Simulation summary

elementary step *Cu(CH3C(O)CHC(CH2)O)(P(CH3)3) → *Cu(P(CH3)3) + *CH3C(O)CHC(CH2)O over Cu(111); rev-vdW-DF2 (remark: this method puts whole depositions too far uphill); reaction energy for separately adsorbed reactants and products 0.44 eV
a-InGaZnO (In:Ga:Zn = 2:1:1), Zn atom (bonded to 4 O at 1.94 to 2.02 Å), defect-free, quenched sample 6; DFT (r2SCAN) (remark: such values missed their lab check; a learned potential made the glass); nuclear quadrupole coupling constant C_Q of ⁶⁷Zn -15.3 MHz; electric-field-gradient (EFG) asymmetry η 0.22
pair of neutral Rh and Hg atoms in vacuum, lowest electronic state found; scalar-relativistic r²SCAN; energy of the HOMO with the atoms 0.4 Å apart -4.23 eV; energy of the HOMO with the atoms 0.45 Å apart -4.80 eV; energy of the HOMO with the atoms 0.5 Å apart -4.95 eV; energy of the HOMO with the atoms 0.6 Å apart -5.72 eV; energy of the HOMO with the atoms 0.7 Å apart -5.77 eV; energy of the HOMO with the atoms 0.8 Å apart -5.92 eV
slab model of the tetragonal HfO2 (100) surface (P42/nmc, free-standing, 8 cation layers), indexed on a 3.6 × 3.6 × 5.2 Å cell, at +1.5% biaxial strain, bare; r²SCAN+rVV10 (remark: not checked against measurements; the film left that phase as it relaxed, and what it became depends on the search); surface excess stress per side of the slab, parallel to the 5.23 Å cell axis (negative if compressive) -7.54 N/m; excess stress per surface transverse to the 5.23 Å cell edge (positive values tensile) 10.67 N/m; excess shear stress per face along the 5.23 Å cell edge (absolute value) 0.03 N/m
gas-phase reaction Hf(CH3)2Cp2 + cyclo[CH2SiH2CH2SiH2] → Hf(CH2SiH2CH2SiH2CH3)(CH3)Cp2, second reactant: a molecular model of a carbosilane ring of two Si; surface modeled: a low-k organosilicate; PBE0-D3(BJ)//ωB97X-D3(BJ) (remark: not checked against measurements); enthalpy change of the reaction at 298 K -108.9 kJ/mol
gaseous WOBr3, name: tribromooxotungsten; CCSD(T)//ωB97X-D3(BJ) (remark: not checked against measurements); ionisation energy (vertical) 8.00 eV; adiabatic IE 7.75 eV; E(neutral) − E(anion) with both at the neutral equilibrium geometry 2.15 eV; adiabatic electron affinity (AEA) 2.55 eV; vertical detachment energy (VDE) of the anion 2.74 eV
NH3 adsorbed on fluorinated MgO(111), with 13.1 bridging F per nm², coverage 1.09 per nm², intact; rev-vdW-DF2//r²SCAN+rVV10 (remark: not checked against measurements); adsorption energy (negative if bound) -0.10 eV
Si(110) surface with all other surface sites capped by H, reaction SiHCl3(g) → SiHCl2* + Cl* (dissociative adsorption; SiHCl2 goes to the Ge atom and Cl to the Si atom) at two bonded surface atoms (bare Si and bare Ge), 1.25 nm² cell; transition-state theory on r²SCAN+rVV10 (remark: this method missed its lab check on barriers); log10 k (s⁻¹) for barrier crossing from the adsorbed state, 800 °C 10.3; log10 k (s⁻¹) for barrier crossing from the adsorbed state, 1000 °C 10.5
gaseous SnCl(OH), name: chloro(hydroxo)tin; ωB97X-D3(BJ); Sn–Cl interatomic distance 2.373 Å; Sn–O interatomic distance 1.962 Å; θ(Cl–Sn–O) 96 degrees
pair of neutral Mg and W atoms in vacuum, lowest electronic state found, head-on collision, by centre-of-mass energy; scalar-relativistic Hartree-Fock (remark: not checked against measurements); distance of closest approach at 300 eV 0.766 Å; distance of closest approach at 1000 eV 0.541 Å; distance of closest approach at 3000 eV 0.3734 Å
MoO(HCl)(NH) adsorbed on Mo/N-terminated β-Mo2N(001); rev-vdW-DF2 (remark: some starts fell apart, so it may be short-lived); N–H bond length in the adsorbate 1.02 Å; Mo–O bond length in the adsorbate 1.89 Å
niobium metal in No. 229, interstitial carbon diffusion, at the highest saddle for diffusion in three dimensions, C next to 4 Nb; DFT (r2SCAN); d_min(C-Nb) 2.08 Å; d(C–nearest ideal Nb site) 1.86 Å; C jump distance 1.66 Å
dissociation of cyclo[C(CH2CH3)(SiI)CHCHCHCH]* into cyclo[C(CH2CH3)(Si)CHCHCHCH]* and I* on the Ru/Si-terminated (110) slab of CsCl-type RuSi; harmonic transition-state theory on optB88-vdW//rev-vdW-DF2 (remark: the same calculation in rev-vdW-DF2 missed its lab check on barriers; close to its periodic image, so may depend on the cell's size; DFT didn't follow the whole path); lg(k_fwd/s⁻¹) at 200 °C 9.8; lg(k_fwd/s⁻¹) at 300 °C 10.3; lg(k_fwd/s⁻¹) at 400 °C 10.6; log₁₀(k_−1/s⁻¹), reverse step, per site with θ = 1 for each reacting adsorbate, T = 300 °C 9.5
In-Ga-O in the amorphous phase (In:Ga at. ratio 1:2), In atom (with a share of the trapped electrons; neighbours O at 2.02, 2.12 and 2.19 Å; nearest metal Ga at 2.54 Å; 2.08 Å from the defect) at an O vacancy (charge 0; the missing O was bonded to 1 In and 2 Ga; nearest metals Ga at 1.4 Å, Ga at 2.0 Å, In at 2.1 Å, Ga at 3.4 Å and Ga at 3.4 Å); DFT (r2SCAN) (remark: not checked against measurements; a learned potential made the glass; with the core hole its sign may differ); initial-state In 1s core-level shift (CLS) from the mean In binding energy in the defect-free film 0.04 eV; initial-state In 1s core-level binding energy shift relative to the same atom in the defect-free structure 0.15 eV
TiF4/Ti5Si3(0001) with mixed Si/Ti termination; RPBE//rev-vdW-DF2 (remark: the same calculation in rev-vdW-DF2 missed its lab check; the program warned about an electronic state); adsorption energy E_ads (negative = bound) -1.11 eV; formation energy, ΔE_form, using solid Ti, HF gas and H2 gas as references -6.80 eV
gaseous diethylselenium (SeEt2), C atom (bonded to 3 H and C; one of 2 alike), isolated molecule; RPBE ΔSCF on r²SCAN+rVV10 geometries (remark: its lab check passed, but lacked some of these elements); binding energy Eb of the carbon 1s level with respect to the vacuum level on a scale anchored to one measured peak 290.61 eV; C 1s binding energy shift relative to C bonded to 4 H in gas-phase CH4 -0.23 eV
reaction cyclo[C(CH2CH3)CH2CH2CHCH]* → EtCpH* + H* on Si-terminated NiSi2(111), EtCpH: 1-ethylcyclopentadiene; rev-vdW-DF2 (remark: the barrier may be too low, as DFT didn't follow the whole path); dTS(C-H), breaking bond 2.02 Å; imaginary frequency of the transition state (magnitude, rigid slab) 63 cm⁻¹; net adsorbate charge at the transition state from Bader analysis -0.88 e; ΔZPE‡ (forward) -0.17 eV
gas-phase reaction Ge(OEt)4 + HF → GeF(OEt)3 + EtOH; ωB97M(2)//PBE0-D3(BJ) (remark: not checked against measurements); reaction enthalpy ΔHr at T = 298 K -19.4 kJ/mol
fluorinated (111) facet of bixbyite In2O3 carrying 3.4 F per square nanometre, reaction In(hfac)* + F* + Hhfac(g) → In(hfac)2* + HF(g) at a top In atom (originally bonded to 3 O and 3 F), 1.78 nm² cell; HSE06-D3(BJ)//r²SCAN+rVV10 (remark: not checked against measurements; a state may be metastable); reaction energy for uptake of the ligand 0.38 eV
clean (110) facet of W, reaction HfCp(NMe2)3 → C11H22HfN3* + H* (by C-H scission; HfCp(NMe2)3 = (cyclopentadienyl)tris(dimethylamido)hafnium) at a full inhibitor layer of 2,2,6,6-tetramethyl-3,5-heptanedione (enol) (bound by Hthd → C11H19O2* + ½ H2; 1.3 per nm²), 1.48 nm² cell, gas at 10 Pa; transition-state theory on optB88-vdW//r²SCAN+rVV10 (remark: not checked against measurements; with estimated vibrations); Arrhenius activation energy at 250 °C, relative to the adsorbed state 0.91 eV; base-10 logarithm of the unimolecular rate constant from the adsorbed state in s⁻¹ at 250 °C -0.5; log10 γ (γ = reaction probability per collision) at 250 °C -11.8
amorphous Y2O3 on amorphous SiO2, Si atom (bonded to 4 O at 1.62 to 1.66 Å; 0.2 Å into the amorphous Y2O3 from the interface) in a stack; r²SCAN ΔSCF on HSE06 geometries (remark: atoms' shifts narrowly missed their lab check; one small model of the interface; the frozen core made Si's shifts 12% too large in test molecules; includes this model's interface dipole); silicon 2p binding energy minus its average over the interior of the amorphous SiO2 layer -1.53 eV
abstraction transition state of Zn(C2H5)2(g) + H(g) → Zn(C2H4)(C2H5)(g) + H2(g), doublet path; ωB97X-D3(BJ); absolute frequency of the imaginary mode 1165 cm⁻¹; Hirshfeld charge of the first reactant fragment 0.04 e; fragment spin population of reactant 1 0.59
adsorbed CH3CH(CH3)O on the N/Ti-terminated (100) surface of TiN, 1.07 nm² cell; rev-vdW-DF2 (remark: not checked against measurements); average formation energy per adsorbate at a coverage of 0.9 nm⁻², relative to gas-phase CH4, H2O and H2 0.84 eV; average formation energy per adsorbate at a coverage of 3.7 nm⁻², relative to gas-phase CH4, H2O and H2 0.70 eV; average formation energy per adsorbate at a coverage of 4.7 nm⁻², relative to gas-phase CH4, H2O and H2 0.79 eV; average formation energy per adsorbate at a coverage of 5.6 nm⁻², relative to gas-phase CH4, H2O and H2 0.95 eV; average formation energy per adsorbate at a coverage of 6.5 nm⁻², relative to gas-phase CH4, H2O and H2 1.30 eV
InP in F-43m, in biaxial tension in (110), equal strains in the plane, free along its normal; DFT (PBEsol); mean in-plane true stress σ∥ (biaxial ε = 0.8%) 1.02 GPa; mean in-plane true stress σ∥ (biaxial ε = 2%) 2.49 GPa; mean in-plane true stress σ∥ (biaxial ε = 4%) 4.76 GPa; mean in-plane true stress σ∥ (biaxial ε = 6%) 6.74 GPa; mean in-plane true stress σ∥ (biaxial ε = 8%) 8.36 GPa; mean in-plane true stress σ∥ (biaxial ε = 10%) 9.64 GPa
nickel monoaluminide in No. 221, ledge along [011] on the (100) surface terminated by the Al layer, unreconstructed, one layer high, from the vicinal (5 -1 1) surface with terraces 10.1 Å wide, third lowest-energy edge termination in PBEsol at midway chemical potentials, whose least coordinated atom is Al with 4 neighbours, with 1 more Al atom per period than the crystal and its terraces would have; RPBE on rescaled PBEsol geometries (remark: such dipoles came out smaller than the few measured ones); step-induced dipole moment μ per edge repeat (μ > 0 lowers the work function) -0.246 D
(2×1) Si(100) with H on every dimer atom, one each, etch step (*Si)2SiF2 + HF(g) + H2O(g) → (*Si)SiF3 + *SiH + H2O(g) (HF breaking the Si-Si back bond, with H2O as the proton's relay; once the site has reacted with 1 HF), 1.18 nm² cell; rev-vdW-DF2//r²SCAN+rVV10 (remark: r2SCAN+rVV10 missed its lab check on barriers); reaction barrier with respect to the adsorbed reactant 1.25 eV; TS energy relative to separated reactants 0.51 eV; energy barrier of the back reaction from the adsorbed products 1.70 eV
clean (110) facet of Mo, reaction MoCl5 → MoCl4* + Cl* at a full inhibitor layer of pinacolborane (bound by HBpin → BC6H12O2* + ½ H2; 2.6 per nm²), 1.54 nm² cell, gas at 10 Pa; transition-state theory on r²SCAN+rVV10 (remark: not checked against measurements; an unconfirmed saddle; each molecule is taken to wait as the bound ion; the adsorbed precursor is ionized, so this holds only at about one per cell; with estimated vibrations); Arrhenius activation energy at 400 °C, relative to the adsorbed state 1.55 eV; log₁₀ of the Arrhenius prefactor for the surface reaction starting from the adsorbed state, in s⁻¹, at 400 °C 12.0; base-10 logarithm of the unimolecular rate constant from the adsorbed state in s⁻¹ at 400 °C 0.4; log10 of the forward rate per site in s⁻¹ at 400 °C, ignoring the reverse reaction 0.4
an isolated pair of neutral B and Cd atoms, lowest electronic state found, head-on collision, by centre-of-mass energy; scalar-relativistic Hartree-Fock (remark: not checked against measurements); distance of closest approach at 1000 eV 0.3921 Å; distance of closest approach at 3000 eV 0.2493 Å
wurtzite gallium(III) nitride in No. 186, Ti_i defect, charge +1, spin 3/2, about C3v symmetry, nucleus: N with 4 Ga at 1.92 to 2.05 Å and 1 Ti at 2.18 Å, 2.18 Å from the atom with the most spin, mean of 3 alike; hybrid DFT (HSE06) (remark: the ground state is unsure); isotropic part of the nitrogen-14 hyperfine tensor 2.08 MHz; ¹⁴N dipolar HFCC A_dip (A∥ = A_iso + 2A_dip) -0.91 MHz; ¹⁴N NQCC 0.24 MHz; EFG asymmetry (Vxx − Vyy)/Vzz 0.48; site spin magnetisation (Voronoi-cell integration) 0.130 electrons; s-orbital spin population in the atom's PAW sphere 0.003 electrons
cobalt monosilicide in No. 198, freestanding 1.1 nm thick membrane with (100) surface orientation, made, 20 atomic layers, both faces Co/Si-terminated and cut 0.87 Å above the next Co/Si layer, 300 K, current along the less conductive in-plane <100> axis; PBEsol on rescaled r²SCAN geometries (remark: not checked against measurements; functionals differ widely on its moments); ballistic conductance per unit width 4.77 G₀/nm; ballistic conductance per unit cross-sectional area 0.337 ×10¹⁵ S/m²; Sharvin conductance per unit area relative to the bulk value 4.46; ratio of electrical conductivity to that of the bulk for a common constant relaxation time 3.69
Pbcn ZrO2 (101) slab in vacuum (3 cation layers), indexed on a 5.0 × 5.6 × 5.2 Å cell, bare; PBEsol on r²SCAN+rVV10 geometries (remark: not checked against measurements; the Pbcn crystal isn't quite a minimum; the film left that phase as it relaxed, and what it became depends on the search); slab energy in excess of the bulk crystal divided by the total area of both surfaces 1.140 J/m2; energy above the bulk monoclinic (P21/c) polymorph 1121.1 meV per cation; absolute electrostatic potential energy difference between the vacuum regions on either side of the slab 0.03 eV
a-InGaZnO (In:Ga:Zn = 5:1:3), Zn atom (with a share of the trapped electrons; neighbours O at 1.88, 1.92, 1.98 and 2.06 Å; nearest metal In at 2.99 Å; 2.23 Å from the defect) at an O vacancy (charge 0; the missing O was bonded to 3 In and 1 Zn; nearest metals In at 1.7 Å, In at 1.9 Å, Zn at 2.2 Å, In at 2.7 Å and In at 3.5 Å); HSE06 on r²SCAN geometries (remark: such values missed their lab check; a learned potential made the glass); nuclear quadrupole coupling constant C_Q of ⁶⁷Zn 30.1 MHz; electric-field-gradient (EFG) asymmetry η 0.71